DFT results

| crystal | symmetry | method | result |
|---|---|---|---|
| NbAl5 | Amm2 | HSE03 | DOS near EF (about ±0.2 eV) 0.336 states/eV per atom |
| Ta₂NbN₃ | P-62c | HSE06 hybrid DFT | DOS near EF (about ±0.4 eV) 0.082 states/eV per atom |